DFT results

| Crystal | System | Method | Remark | Result |
|---|---|---|---|---|
| clean Cu(111) | reaction C6H9* + H2 → BuCCH + H* at a full inhibitor layer of 1-hexyne (bound by BuCCH → C6H9* + ½ H2; 6.1 per nm²), 1.48 nm² slab cell, gas phase at 10 Pa | transition-state theory on rev-vdW-DF2//r²SCAN+rVV10 | r2SCAN+rVV10 missed its lab check on layers' densities and losses; a higher saddle may lie on the way; a lower path may exist | log10 of net reaction events per site per second at 150 °C, disregarding competing reactions -12.4; log10 of net reaction events per site per second at 250 °C, disregarding competing reactions -9.5; log10 of net reaction events per site per second at 350 °C, disregarding competing reactions -7.5; log10 of net reaction events per site per second at 450 °C, disregarding competing reactions -6.0 |
| clean W(110) | reaction Hf(NMe2)4 → C8H23HfN4* + H* (by C-H scission; Hf(NMe2)4 = tetrakis(dimethylamido)hafnium) at a full inhibitor layer of imidazole (bound by imidazole → C3H3N2* + ½ H2; 6.1 per nm²), 1.48 nm² slab cell, gas phase at 10 Pa | transition-state theory on rev-vdW-DF2//r²SCAN+rVV10 | not checked against measurements; from a constrained structure, not a true saddle; the final products' energy is unknown; the inhibitors move aside, over an unknown barrier; with estimated vibrations | log10 of net reaction events per site per second at 150 °C, disregarding competing reactions -37.8; log10 of net reaction events per site per second at 250 °C, disregarding competing reactions -31.9; log10 of net reaction events per site per second at 350 °C, disregarding competing reactions -27.8 |
| Mo(110)-(2×1)-O (0.5 ML, threefold hollow sites) | reaction [C6H6N]* + HfCl4 → Cl* + [C6H6N]HfCl3* at a full inhibitor layer of aniline (bound by aniline → C6H6N* + ½ H2; 3.9 per nm²), 1.82 nm² slab cell, gas phase at 10 Pa | transition-state theory on rev-vdW-DF2//r²SCAN+rVV10 | not checked against measurements; from a constrained structure, not a true saddle; the top may be a constrained point on the way into the layer; with estimated vibrations | log10 of net reaction events per site per second at 150 °C, disregarding competing reactions -13.2; log10 of net reaction events per site per second at 250 °C, disregarding competing reactions -10.7; log10 of net reaction events per site per second at 350 °C, disregarding competing reactions -9.7 |
| bare TiN(100) | reaction Ru(chd)(CO)3 → Ru(chd)(CO)2* + CO* (Ru(chd)(CO)3 = tricarbonyl(1,3-cyclohexadiene)ruthenium) at a full inhibitor layer of aniline (bound by aniline → C6H6N* + ½ H2; 4.5 per nm²), 1.78 nm² cell, gas at 10 Pa | transition-state theory on r²SCAN+rVV10 | not checked against measurements; from a constrained structure, not a true saddle; the final products' energy is unknown; with estimated vibrations | log10 of net reaction events per site per second at 150 °C, disregarding competing reactions -51.1; log10 of net reaction events per site per second at 250 °C, disregarding competing reactions -41.8; log10 of net reaction events per site per second at 350 °C, disregarding competing reactions -35.6 |
| GaN(0001) with 3/4 ML OH and 1/4 ML H<sub>2</sub>O on the top-layer Ga atoms | reaction Ru(tmm)(CO)3 → Ru(tmm)(CO)2* + CO (Ru(tmm)(CO)3 = tricarbonyl(trimethylenemethane)ruthenium), 1.05 nm² slab cell, gas phase at 10 Pa | transition-state theory on rev-vdW-DF2//r²SCAN+rVV10 | this method missed its lab check on sticking probabilities; the polar slab has an unscreened field; the slab has a lower form | log10 of net reaction events per site per second at 150 °C, disregarding competing reactions -16.2; log10 of net reaction events per site per second at 250 °C, disregarding competing reactions -13.1; log10 of net reaction events per site per second at 350 °C, disregarding competing reactions -11.0; log10 of net reaction events per site per second at 450 °C, disregarding competing reactions -9.4 |
| amorphous HfO<sub>2</sub> surface bearing 6.7 OH groups per nm² | reaction O-[C3H9Si]* + HfI4 → O-HfI3* + [C3H9Si]I at a full inhibitor layer of (dimethylamino)trimethylsilane (bound by SiMe3(NMe2) + H* → SiC3H9* + C2H7N; 2.5 per nm²), less one molecule per cell,, 1.19 nm² slab cell, gas phase at 10 Pa | transition-state theory on ωB97M-V//r²SCAN+rVV10 | not checked against measurements; one patch of a glass that a learned potential made; with estimated vibrations | log10 of net reaction events per site per second at 350 °C, disregarding competing reactions 0.0 |
| disordered RuO<sub>2</sub>/Ru(0001) with 3.8 OH nm⁻², a stand-in for ruthenium's native oxide | reaction MoO2Br2 → MoO2Br* + Br*, 1.57 nm² slab cell, gas phase at 10 Pa | transition-state theory on rev-vdW-DF2//r²SCAN+rVV10 | this method missed its lab check on sticking probabilities; includes a change of the surface's moments; its electronic state is in doubt; one patch of a glass that a learned potential made; the adsorbed molecule has a nearly broken bond; the product can fall back, so it assumes a further step that takes 1 s; the product may have a lower form; the saddle may be that of another motion; with estimated vibrations | log10 of net reaction events per site per second at 150 °C, disregarding competing reactions -8.6; log10 of net reaction events per site per second at 250 °C, disregarding competing reactions -7.0; log10 of net reaction events per site per second at 350 °C, disregarding competing reactions -7.6; log10 of net reaction events per site per second at 450 °C, disregarding competing reactions -8.6 |
| amorphous SiO2 with 4.1 OH per nm² | reaction O-H* + Ru(EtCp)2 → O-Ru(EtCp)* + EtCpH (Ru(EtCp)2 = bis(ethylcyclopentadienyl)ruthenium) at a full inhibitor layer of (dimethylamino)dimethyl(3,3,3-trifluoropropyl)silane (bound by SiMe2(C2H4CF3)(NMe2) + H* → SiC5H10F3* + C2H7N; 2.1 per nm²), less one molecule per cell,, 1.45 nm² cell, gas at 10 Pa | transition-state theory on HSE06-D3(BJ)//r²SCAN+rVV10 | not checked against measurements; from a constrained structure, not a true saddle; one patch of a glass that a learned potential made; the slab has a lower form; with estimated vibrations | log10 of net reaction events per site per second at 150 °C, disregarding competing reactions -23.4; log10 of net reaction events per site per second at 250 °C, disregarding competing reactions -19.6; log10 of net reaction events per site per second at 350 °C, disregarding competing reactions -16.9 |
| hydroxylated monoclinic ZrO2(-111), with 4.5 bridging OH per nm², carrying the product of O-H* + Ru(EtCp)(dmpd) → O-Ru(EtCp)* + Hdmpd | reaction Ru(EtCp)* + H2 → RuH(EtCp)* + H* (with that H on an atom that held the fragment), 1.33 nm² slab cell, gas phase at 10 Pa | transition-state theory on ωB97M-V//r²SCAN+rVV10 | not checked against measurements; a barrierless path may exist; includes a rearrangement of the surface; the adsorbed and transition states count from slightly different forms of the surface; the product can fall back, so it assumes a further step that takes 1 s; the reference surface relaxed to a lower form; the surface rearranged as it relaxed; with estimated vibrations | log10 of net reaction events per site per second at 150 °C, disregarding competing reactions -2.4; log10 of net reaction events per site per second at 250 °C, disregarding competing reactions -1.9; log10 of net reaction events per site per second at 350 °C, disregarding competing reactions -3.2; log10 of net reaction events per site per second at 450 °C, disregarding competing reactions -4.2 |
| a-MoO<sub>3</sub> surface (4.1 OH nm⁻²) representing the native oxide of molybdenum | reaction O-H* + Ru(tmm)(CO)3 → O-Ru(CO)3(tmm·H)* (Ru(tmm)(CO)3 = tricarbonyl(trimethylenemethane)ruthenium) at a full inhibitor layer of pyridine (bound by pyridine → C5H4N* + H*; 2.0 per nm²), less one molecule per cell,, 1.46 nm² slab cell, gas phase at 10 Pa | transition-state theory on rev-vdW-DF2//r²SCAN+rVV10 | not checked against measurements; a structure isn't fully relaxed; from a constrained structure, not a true saddle; one patch of a glass that a learned potential made; the product can fall back, so it assumes a further step that takes 1 s; with estimated vibrations | log10 of net reaction events per site per second at 150 °C, disregarding competing reactions -5.6; log10 of net reaction events per site per second at 250 °C, disregarding competing reactions -7.1; log10 of net reaction events per site per second at 350 °C, disregarding competing reactions -8.1 |
| bare Pt(111) | reaction MoO2Cl2 → MoO2Cl* + Cl* at a full inhibitor layer of butylphosphonic acid (bound by BuPO3H2 → PC4H10O3* + ½ H2; 4.8 per nm²), 1.67 nm² cell, gas at 10 Pa | transition-state theory on optB88-vdW//r²SCAN+rVV10 | not checked against measurements; from a constrained structure, not a true saddle; the product can fall back, so it assumes a further step that takes 1 s; the top may be a constrained point on the way into the layer; with estimated vibrations | log10 of net reaction events per site per second at 250 °C, disregarding competing reactions -16.5; log10 of net reaction events per site per second at 400 °C, disregarding competing reactions -15.8; log10 of net reaction events per site per second at 550 °C, disregarding competing reactions -15.2 |
| hydroxylated wurtzite ZnO(0001), with 5.6 bridging OH per nm² | reaction MoO2Cl2 → MoO2Cl* + Cl* at a full inhibitor layer of aniline (bound by aniline + OH* → C6H6N* + H2O; 4.9 per nm²), less one molecule per cell,, 1.44 nm² cell, gas at 10 Pa | transition-state theory on optB88-vdW//r²SCAN+rVV10 | not checked against measurements; from a constrained structure, not a true saddle; in the adsorbed product the ligand only bridges to the surface; other bonds change too; the polar slab has an unscreened field; the product can fall back, so it assumes a further step that takes 1 s; the top may be a constrained point on the way into the layer; the top of the way in, as none of the reaction's own was located; with estimated vibrations | log10 of net reaction events per site per second at 250 °C, disregarding competing reactions -2.1; log10 of net reaction events per site per second at 400 °C, disregarding competing reactions -3.6; log10 of net reaction events per site per second at 550 °C, disregarding competing reactions -5.4 |
| a-Al<sub>2</sub>O<sub>3</sub> with 7.2 F/nm² | reaction F* + HfCl4 → Cl* + HfFCl3 at a full inhibitor layer of (dimethylamino)trimethylsilane (bound by SiMe3(NMe2) → SiMe3(NMe2)*; 0.9 per nm²), 1.11 nm² slab cell, gas phase at 10 Pa | transition-state theory on r²SCAN+rVV10 | not checked against measurements; from a constrained structure, not a true saddle; one patch of a glass that a learned potential made; the slab has a lower form; with estimated vibrations | log10 of net reaction events per site per second at 150 °C, disregarding competing reactions 1.8; log10 of net reaction events per site per second at 250 °C, disregarding competing reactions 3.9; log10 of net reaction events per site per second at 350 °C, disregarding competing reactions 3.9 |
| clean Ru(10-10) | reaction MoOCl4 → MoOCl3* + Cl*, 0.92 nm² slab cell, gas phase at 10 Pa | transition-state theory on rev-vdW-DF2//r²SCAN+rVV10 | this method missed its lab check on sticking probabilities; a bond of the adsorbed molecule is much longer than in the gas; its electronic state is in doubt; other bonds change too; r2SCAN+rVV10's magnetism here may be an artefact | log10 of net reaction events per site per second at 150 °C, disregarding competing reactions 4.2; log10 of net reaction events per site per second at 250 °C, disregarding competing reactions 4.2; log10 of net reaction events per site per second at 350 °C, disregarding competing reactions 4.1; log10 of net reaction events per site per second at 450 °C, disregarding competing reactions 4.1 |
| dimerized Si(100)-(2×1) slab bearing one NH<sub>2</sub> per dimer along one side of the row and one H per dimer along the other | reaction [C4H9S]* + MoO2Cl2 → Cl* + [C4H9S]MoO2Cl at a full inhibitor layer of butanethiol (bound by BuSH + NH2* → C4H9S* + NH3; 3.4 per nm²), less one molecule per cell,, 1.18 nm² slab cell, gas phase at 10 Pa | transition-state theory on optB88-vdW//r²SCAN+rVV10 | not checked against measurements; with estimated vibrations | log10 of net reaction events per site per second at 250 °C, disregarding competing reactions -2.1; log10 of net reaction events per site per second at 400 °C, disregarding competing reactions -1.9; log10 of net reaction events per site per second at 550 °C, disregarding competing reactions -1.8 |
| adsorbate-free (010) face of NiSi (Miller indices referred to the Pnma cell with b shortest) | reaction Hf(NMe2)4 → Hf(NMe2)3* + NMe2* (Hf(NMe2)4 = tetrakis(dimethylamido)hafnium) at a full inhibitor layer of butanethiol (bound by BuSH → C4H9S* + H*; 4.4 per nm²), 1.13 nm² slab cell, gas phase at 10 Pa | transition-state theory on r²SCAN+rVV10 | not checked against measurements; crowded by its periodic images; from a constrained structure, not a true saddle; the final products' energy is unknown; the slab has a lower form; with estimated vibrations | log10 of net reaction events per site per second at 150 °C, disregarding competing reactions -56.5; log10 of net reaction events per site per second at 250 °C, disregarding competing reactions -47.0; log10 of net reaction events per site per second at 350 °C, disregarding competing reactions -40.6 |
| amorphous Si3N4 with 4.3 NH2 and 4.3 NH per nm², carrying the product of N-H* + MoCp2H2 → N-MoH2(C5H5)* + CpH | reaction MoH2(C5H5)* + H2 → MoH3* + CpH, 1.16 nm² slab cell, gas phase at 10 Pa | transition-state theory on optB88-vdW//r²SCAN+rVV10 | not checked against measurements; a lower path may exist; includes a rearrangement of the surface; its edge-sharing tetrahedra may be unusually reactive; one patch of a glass that a learned potential made; the product can fall back, so it assumes a further step that takes 1 s; the slab has a lower form; with estimated vibrations | log10 of net reaction events per site per second at 150 °C, disregarding competing reactions -17.1; log10 of net reaction events per site per second at 250 °C, disregarding competing reactions -16.1; log10 of net reaction events per site per second at 350 °C, disregarding competing reactions -14.1; log10 of net reaction events per site per second at 450 °C, disregarding competing reactions -11.3 |
| H/Si<sub>0.5</sub>Ge<sub>0.5</sub>(100)-(2×1) (two H per dimer, one on each atom) | reaction Ge-H* + SiH3Cl → Ge-Cl* + SiH4, 1.22 nm² slab cell, gas phase at 10 Pa | transition-state theory on r²SCAN+rVV10 | this method missed its lab check on sticking probabilities; one random arrangement of the alloy | log10 of net reaction events per site per second at 150 °C, disregarding competing reactions -15.0; log10 of net reaction events per site per second at 250 °C, disregarding competing reactions -11.9; log10 of net reaction events per site per second at 350 °C, disregarding competing reactions -9.8; log10 of net reaction events per site per second at 450 °C, disregarding competing reactions -8.2 |
| clean Ir(111) | reaction HfCp(NMe2)3 → Hf(NMe2)3* + C5H5* (HfCp(NMe2)3 = (cyclopentadienyl)tris(dimethylamido)hafnium), 1.02 nm² slab cell, gas phase at 10 Pa | transition-state theory on optB88-vdW//r²SCAN+rVV10 | r2SCAN+rVV10 missed its lab check on sticking probabilities; crowded by its periodic images; the adsorbed molecule has a nearly broken bond; the product can fall back, so it assumes a further step that takes 1 s; with estimated vibrations | log10 of net reaction events per site per second at 150 °C, disregarding competing reactions -5.6; log10 of net reaction events per site per second at 250 °C, disregarding competing reactions -4.6; log10 of net reaction events per site per second at 350 °C, disregarding competing reactions -4.1; log10 of net reaction events per site per second at 450 °C, disregarding competing reactions -3.7 |